Simulation summary

PBE+D3(BJ) run on tetragonal iron(II) sulfide (P4/nmm), +1.6% biaxial strain in the (001) plane, other dimensions held finished: electronic DOS in a window of about ±0.2 eV centered on the Fermi energy = 0.532 states/eV per atom, average Fermi velocity = 2.973 10⁵ m/s, energy difference ΔE with respect to the unstrained lattice = 5.628 meV/atom, mean biaxial stress (tension positive) = 4.020 GPa
rev-vdW-DF2 run on rhombohedral KScO2 (R-3m) finished: computed direct gap Eg,dir = 4.076 eV